DFT results

With r²SCAN+rVV10, we obtain for a (010) slab of AgMnO<sub>4</sub> (P2<sub>1</sub>/c) (4.2 Å thick layer) an ionization potential of 6.92 eV.

With MACE-MPA-0 (machine-learned potential), we obtain for neutral O in an interstitial position in Ta<sub>4</sub>Rh<sub>3</sub> (P6/mmm) (28-atom simulation cell, Ta-rich chemical potentials) an E<sub>f</sub> of -2.23 eV.

Calculations on a Cu-for-Rh substitution in MnRhP (P31m) (sublattice concentration 1/9) with HSE06 (remark: doubtful: it includes the strain energy of another functional's geometry) yield a ΔE<sub>sub</sub> of 1.99 eV.

With r²SCAN, we obtain for W<sub>4</sub>Mo<sub>3</sub> (C2/m) a V/N of 15.8 Å^3/atom.

With r²SCAN, we obtain for CuMoO<sub>4</sub>-III (remark: not the ground state) a calculated largest eigenvalue gap in the neighborhood of the Fermi level of 0.716 eV and a calculated energy of the lowest unoccupied state relative to the highest occupied state of 0.716 eV.

With r²SCAN, we obtain for a (10-11) slab of Pt<sub>2</sub>PdSi<sub>4</sub> (R-3m) (9.9 Å thick layer) an average nearest-neighbor distance ⟨d<sub>NN</sub>⟩ of 2.424 Å, a film thickness t from the outermost nuclear positions of 8.230 Å and a separation of the closest pair of atoms of 2.381 Å.

With r²SCAN, we obtain for TiFeH (Pmma) (remark: doubtful: the cells may be in different spin or electronic states, so their differences needn't come from the stated change) a V/N of 9.2 Å^3/atom.

Calculations on an Al-for-O substitution in CaC2-type BaO<sub>2</sub> (sublattice concentration 1/32) with r²SCAN yield an a-axis length of 3.833 Å, a unit-cell parameter c of 7.042 Å, a mean distance between the dopant and the closest atom of 1.734 Å and a relative change in mean atomic volume of 3.960 %.

Calculations on a neutral Ag vacancy in Au2AgAl (P4/mmm) (32-atom cell, from the pure elements) with r²SCAN+SOC yield an E<sub>f</sub> of 0.71 eV.

With BEEF-vdW, we obtain for a (11-20) slab of TiHf<sub>2</sub>NbC<sub>4</sub> (R3m) (8.0 Å thick layer) a calculated band gap E<sub>g</sub> of 0.00 eV.

Calculations on a (11-20) slab of TaNb<sub>2</sub>C<sub>2</sub> (R-3m) (6.3 Å thick layer) with HSEsol+SOC yield a calculated band gap E<sub>g</sub> of 0.00 eV.

With GGA-PBEsol, we obtain for VPd<sub>4</sub>Cu<sub>3</sub> (Pmma) a D(E) averaged from about 0.4 eV below to about 0.4 eV above E<sub>F</sub> of 0.787 states/eV per atom.

Calculations on the (110) surface of TlInF3 (C2/m) (8.4 Å film) with HSE06 yield a calculated band gap E<sub>g</sub> of 3.77 eV.

With HSE06, we obtain for a Cd-for-Al substitution in Fr<sub>2</sub>AlSb<sub>2</sub> (C2/c) (sublattice concentration 1/6) (remark: doubtful: this method may have relaxed the cell to another structure than the given one) a ΔE<sub>sub</sub> of -0.18 eV.

Calculations on Sc<sub>9</sub>NbGe<sub>6</sub> (P-6) (near configuration) with PET-MAD-S 1.6 (machine-learned potential) yield a pair interaction energy (negative = attractive) of -0.168 eV.

Calculations on a neutral Y-site vacancy in Y<sub>2</sub>Sn<sub>3</sub>Sb (I4<sub>1</sub>/amd) (24-atom host supercell, chemical potentials taken from the elemental phases) with HSE06 (remark: doubtful: it includes the strain energy of another functional's geometry) yield an E<sub>f</sub> of 3.82 eV.

With r²SCAN, we obtain for SrLaCu<sub>2</sub>As<sub>2</sub> (P-3m1) an a-axis length of 4.191 Å and a unit-cell parameter c of 8.637 Å.

With HSE06, we obtain for a (10-11) slab of Ti<sub>2</sub>In<sub>2</sub>N (R-3m) (8.1 Å thick layer) a vacuum work function of 3.46 eV.

Calculations on a (110) surface slab of RuNi<sub>2</sub>Cu<sub>2</sub>Al<sub>5</sub> (thickness t ≈ 8 Å (ordered-cell indices)) with HSE12s yield a vacuum work function of 4.78 eV.

Calculations on a (100) surface slab of SrMnSi (around 10 Å in thickness, indices relative to the ordered structure's axes, outermost Sr exchanged for La) with HSE06 (remark: doubtful) yield a vacuum work function of 2.97 eV.

With LDA, we obtain for a (010) slab of Ga<sub>3</sub>NP<sub>2</sub> (Imm2) (16.4 Å thick layer) an ionization potential of 5.35 eV.

Calculations on a Sb-for-S substitution (site 1 of 2) in Ag<sub>2</sub>Al<sub>2</sub>S<sub>3</sub>Se (C2) (sublattice concentration 1/12) with HLE17 yield a net spin magnetisation per cell of 0.997 Bohr magnetons and a highest spin moment of any atom of 0.313 Bohr magnetons.

Calculations on the (110) surface of Mg5Rh4Pt (P4/mmm) (6.6 Å film) with HSE06 yield a vacuum work function of 4.38 eV.

With MACE-MPA-0 (machine-learned potential), we obtain for a (001) slab of CoPd<sub>2</sub> (I4/mmm) (22.2 Å thick layer) a surface formation energy of 1.35 J/m².

With HSE06+SOC, we obtain for a Cd-for-Tl substitution in KTlI<sub>2</sub> (R-3m) (sublattice concentration 1/7) a calculated largest eigenvalue gap in the neighborhood of the Fermi level of 1.530 eV, a calculated energy of the lowest unoccupied state relative to the highest occupied state of 1.008 eV, a net spin magnetisation per cell of 0.994 Bohr magnetons, a highest spin moment of any atom of 0.348 Bohr magnetons and a largest absolute orbital contribution to an atom's magnetic moment of 0.003 Bohr magnetons.

With GGA-PBEsol, we obtain for a (101) slab of CuSO<sub>4</sub> (P-42c) (7.9 Å thick layer) an electron affinity of 6.88 eV.

With HSE06, we obtain for Al3B5P5As3 (P3m1) a calculated largest eigenvalue gap in the neighborhood of the Fermi level of 0.309 eV and a calculated energy of the lowest unoccupied state relative to the highest occupied state of 0.309 eV.

Calculations on the (010) surface of Na2CN2 (C2/m) (4.9 Å film) with HISS yield an electron affinity of 1.17 eV.

Calculations on a (001) slab of Cr<sub>2</sub>As (P4/nmm) (12.4 Å thick layer) with LDA (remark: doubtful: it includes the strain energy of another functional's geometry) yield a surface formation energy of 1.31 J/m².

Calculations on neutral antisite Li on the Sc sublattice in LiScNiSi (F-43m) (supercell of 32 atoms) with GGA-PBEsol yield a calculated largest eigenvalue gap in the neighborhood of the Fermi level of 0.539 eV and a calculated energy of the lowest unoccupied state relative to the highest occupied state of 0.000 eV.

With HSE06, we obtain for a F-for-O substitution (site 1 of 3) in MnZn<sub>2</sub>O<sub>3</sub> (Cc) (sublattice concentration 1/18) a calculated largest eigenvalue gap in the neighborhood of the Fermi level of 1.428 eV and a calculated energy of the lowest unoccupied state relative to the highest occupied state of 0.000 eV.

With LDA, we obtain for Sc<sub>2</sub>Rh<sub>5</sub>B<sub>2</sub>Si (P4/mbm) a D(E) averaged from about 0.4 eV below to about 0.4 eV above E<sub>F</sub> of 0.277 states/eV per atom.